Calculated properties

Crystal	System	Theory	Remark	Result
Si(001)-2x1:H	reaction SnCl4(g) + H* → SnCl3* + HCl(g) (exchange with a surface group; the two bonds swap partners) at a surface Si atom, surface supercell of 2.36 nm²	transition-state theory on ωB97M-V//r2SCAN+rVV10	not checked against measurements; a higher saddle may lie on the way; other bonds change too	log10 r (r in s⁻¹ per free site), from the gas phase at 1 Torr and 400 °C -4.6; log10 r (r in s⁻¹ per free site), from the gas phase at 1 Torr and 600 °C -3.0; log10 r (r in s⁻¹ per free site), from the gas phase at 1 Torr and 800 °C -2.0; log10 r (r in s⁻¹ per free site), from the gas phase at 1 Torr and 1000 °C -1.2; log k (base 10, s⁻¹) referenced to the adsorbed state, T = 400 °C 3.4; log k (base 10, s⁻¹) referenced to the adsorbed state, T = 600 °C 5.6
hydroxylated α-cristobalite SiO2(101) with 4.9 single silanols per nm²	etch step (*CH2)2(*O)SiF + HCl(g) → (*CH2)(*O)SiClF + *CH3 (HCl breaking the Si-C back bond; CH2 in place of two of the site's O neighbours), cell area 1.63 nm²	transition-state theory on r2SCAN+rVV10	this method missed its lab check on barriers	log10 r (r in s⁻¹ per free site) from the gas phase at 1 Torr, 25 °C -24.4; log10 r (r in s⁻¹ per free site) from the gas phase at 1 Torr, 250 °C -13.0; log10 r (r in s⁻¹ per free site) from the gas phase at 1 Torr, 600 °C -6.9; common logarithm of the elementary-step rate constant in s⁻¹ at 25 °C, referenced to the adsorbed state -22.6; common logarithm of the elementary-step rate constant in s⁻¹ at 250 °C, referenced to the adsorbed state -7.8; common logarithm of the elementary-step rate constant in s⁻¹ at 600 °C, referenced to the adsorbed state 0.0